crystal & space group & case & theory & remark & result \\
\hline
Rb$_{2}$CdFCl$_{3}$ & Immm & (100) surface plane, 11.1 Å film & GGA-PBEsol & - & surface formation energy 0.25 J/m2 \\
SrFeO$_{6}$I & P312 & - & PET-OMat-S (machine-learned potential) & not the ground state & V/N 14.4 Å3/atom \\
TaV2Mn3 & P4/mmm & (101) surface, 8.3 Å film & r2SCAN+rVV10 & doubtful: it includes the strain energy of another functional's geometry & surface formation energy 3.88 J/m2 \\
Ga$_{2}$Al$_{4}$N$_{5}$P & P3m1 & neutral P antisite on the Al site (site 4 of 4), 36-atom cell, from the pure elements & r²SCAN & - & formation energy E$_{f}$ 5.92 eV \\
MgBe$_{2}$Hg$_{9}$S$_{6}$Te$_{6}$ & Cm & - & r2SCAN+D3(BJ) & - & alloy formation enthalpy from the R3m parent compounds BeHg$_{3}$S$_{2}$Te$_{2}$ and MgHg$_{3}$S$_{2}$Te$_{2}$ -6.109 meV per atom \\
TiIr$_{2}$Al$_{8}$ & Immm & Ru incorporated on the Ir sublattice, 1 in 6 & r²SCAN & - & lattice parameter a 3.909 Å; cell parameter along the b axis 7.570 Å; unit-cell edge length c 11.41 Å; mean dopant-site bond length (CN = 10) 2.613 Å; relative change in volume per atom 0.080 % \\
ScCo & Pm-3m & (110) surface, 8.7 Å film & r2SCAN+rVV10 & - & surface formation energy 2.05 J/m2 \\
RaSrBr$_{4}$ & R$\bar{3}$m & neutral Sr self-interstitial, 24-atom cell & DD-RSH-CAM & - & theoretical largest spacing between adjacent energy levels near the Fermi level 5.208 eV; M$_{tot}$ per cell 2 μ_B; largest local magnetic moment (spin contribution) 0.171 μ_B \\